First-principles data

With DFT-PBEsol, we obtain for orthorhombic SnSiO$_{4}$ (space group No. 65) ((001) in-plane biaxial strain of -1%) a harmonic mean of the directional hole effective masses of 1.317 m_e, a strain energy per atom of 3.109 meV atom⁻¹ and an average in-plane stress (σ$_{xx}$ + σ$_{yy}$)/2 (tensile > 0) of -4.471 GPa.

With DFT-PBEsol, we obtain for rhombohedral CdMgTe$_{2}$ (space group No. 160) (remark: doubtful) an ε(0) of 10.

Calculations on Li2SnTeO6 (space group R3) with DFT-PBE yield an enthalpy of formation of -1.6 eV per atom.

Calculations on tetragonal NiCo$_{5}$Ta$_{2}$Ti$_{2}$ (space group No. 123) with DFT-PBE yield a net magnetic moment μ of 0.4 μ_B/atom.

Calculations on monoclinic ZrHf$_{3}$S$_{7}$Se (space group No. 8) (uniaxial strain ε = -1.2% along [010]) with PBE+D3(BJ) yield a mean atomic volume of 22 Å^3/atom.

When TaLaN2O (phase not stated) is measured, the optical gap is 2.0 eV (powder, diffuse reflectance onset). Calculations on orthorhombic TaLaN$_{2}$O (space group No. 69) with DFT-PBEsol yield a calculated E$_{gap}$ of 0.6 eV.

Calculations on tetragonal AlFeLa$_{2}$O$_{6}$ (space group No. 123) with DFT-PBE yield a net magnetic moment μ of 0.2 μ_B/atom.

With DFT-PBE, we obtain for orthorhombic Ga$_{2}$In$_{2}$SeTe$_{3}$ (space group No. 25) (remark: doubtful: it includes the strain energy of another functional's geometry) an enthalpy of formation of -0.3 eV per atom.

Calculations on orthorhombic BiSbO$_{4}$ (space group No. 65) (uniaxial strain ε = +0.8% along [001]) with DFT-PBE yield a cell parameter a of 7.174 Å, a unit-cell edge length b of 7.419 Å, a unit-cell parameter c of 3.336 Å, a theoretical density of 7.383 g cm⁻³, a ⟨d$_{NN}$⟩ of 2.075 Å and a minimum first-shell distance around Sb of 1.971 Å.

Experimentally, unstrained SnSe2 (trigonal, P-3m1) has an electron mass of 2.9 m_e (density-of-states). With DFT (LDA), we obtain for 1T-SnSe2 (space group P-3m1) (+5.4% shear strain between [1-100] and [0001]) an effective mass of electrons of 0.29 m_e.

With HSE03, we obtain for tetragonal TiSnPb$_{2}$O$_{6}$ (space group No. 107) a calculated minimum direct band gap of 3.594 eV.

Calculations on orthorhombic AlLiO$_{2}$ (space group No. 65) (keeping the LiGaO$_{2}$ lattice) with DFT-PBE yield a lowest ω$_{opt}$(Γ) (< 0 if imaginary) of 121.1 cm^-1.

With PW91, we obtain for Ge2Al2S5 (space group P-3m1) (remark: doubtful) a DOS within ~0.2 eV of E$_{F}$ of 0.033 states/eV per atom.

Calculations on orthorhombic Zn$_{2}$MgTe$_{3}$ (space group No. 44) with DFT (LDA) yield a calculated E$_{gap}$ of 1.3 eV.

With DFT (r2SCAN), we obtain for monoclinic PtNb$_{3}$Si$_{4}$ (space group No. 6) a DOS within ~0.2 eV of E$_{F}$ of 0.449 states/eV per atom.

Calculations on rhombohedral InSc$_{3}$YN$_{5}$ (space group No. 160) (+1.5% [1$\bar{1}$00]/[0001] shear strain) with AM05 yield a calculated minimum direct band gap of 1.190 eV.

Calculations on rhombohedral Ru$_{3}$AgPt (space group No. 160) with PET-OMAD-S (machine-learned potential) yield a Hill shear modulus of 104.2 GPa, a Hill-averaged Young's modulus of 273.0 GPa, an elastic modulus C$_{11}$ of 443.5 GPa, an elastic modulus C$_{12}$ of 195.4 GPa, an elastic modulus C$_{13}$ of 126.2 GPa and an elastic modulus C$_{33}$ of 392.6 GPa.

Calculations on trigonal MoTiSTe$_{3}$ (space group No. 156) (uniaxial strain ε = -1.5% along [0001]) with DFT (LDA) yield a mean atomic volume of 23 Å^3/atom.

With revPBE, we obtain for an ultrathin sheet of MoWS$_{2}$Se$_{2}$ (remark: doubtful) an EA of 3.6 eV.

Calculations on Li2TaNbO6 (space group R3) (+1.2% biaxial strain in the (0001) plane) with DFT-PBE yield a cell parameter a of 5.313 Å, a unit-cell parameter c of 14.41 Å, a theoretical density of 5.427 g cm⁻³, a ⟨d$_{NN}$⟩ of 1.972 Å, a minimum first-shell distance around Li of 2.173 Å and a d$_{max}$ from Li to its first coordination shell of 2.353 Å.

With DFT-PBE, we obtain for half-Heusler BiNiLu ((001) in-plane biaxial strain of -1.5%) a lowest ω$_{opt}$(Γ) (< 0 if imaginary) of 120.2 cm^-1.

Calculations on monoclinic Ti$_{4}$GeSi$_{7}$ (space group No. 5) with PET-OMat-S (machine-learned potential) yield an enthalpy of formation of -0.5 eV per atom.

With rev-vdW-DF2, we obtain for monoclinic Mo$_{4}$SSe$_{7}$ (space group No. 6) (+1.5% biaxial strain in (001), no Poisson relaxation) an effective mass of electrons of 0.75 m_e.

Calculations on monoclinic GeSi$_{3}$ (space group No. 10) (+1% [100] uniaxial strain, lateral dimensions fixed) with DFT-PBE yield a lowest ω$_{opt}$(Γ) (< 0 if imaginary) of 77.40 cm^-1.

With PET-OMat-S (machine-learned potential), we obtain for orthorhombic NiCoF$_{4}$ (space group No. 65) a B$_{0}$ of 105 GPa.

With EAM (force field), we obtain for tetragonal Co$_{6}$WTa (space group No. 123) ((001) in-plane biaxial strain of -0.8%) a mean atomic volume of 12 Å^3/atom.

Calculations on cubic LaSrNaTeO$_{6}$ (space group No. 216) with DFT-PBE yield an enthalpy of formation of -2.1 eV per atom.

Calculations on trigonal GaScCu$_{2}$O$_{4}$ (space group No. 164) with DFT-PBEsol yield an effective mass of electrons of 0.46 m_e.

With DFT (r2SCAN), we obtain for K2TaNbO6 (space group P4mm) (-2% biaxial strain in the (001) plane) a strain energy per atom of 14.07 meV atom⁻¹ and an average in-plane stress (σ$_{xx}$ + σ$_{yy}$)/2 (tensile > 0) of -8.262 GPa.

With RPBE, we obtain for rhombohedral Mg$_{2}$SiGeO$_{6}$ (space group No. 146) (remark: doubtful) a harmonic mean of the directional hole effective masses of 2.765 m_e.

With DFT (r2SCAN), we obtain for monoclinic Zn$_{3}$CdMg$_{2}$O$_{6}$ (space group No. 8) (uniaxial strain ε = -1.5% along [001]) a lowest ω$_{opt}$(Γ) (< 0 if imaginary) of 62.16 cm^-1, a relative permittivity ε$_{r}$ (electronic contribution, averaged over directions) of 3.876 and a static refractive index n(0) averaged over directions of 1.969.

With HSE06@PBE, we obtain for brucite MgH2O2 (space group P-3m1) (+2.25% shear strain between [0001] and [1-100]) a calculated minimum direct band gap of 6.344 eV.